DFT results

formula; space group; system; functional; d_min(Sn–Sn) [angstrom]
Sc7SnO12; P1; closely spaced impurity pair; HSE06; 3.401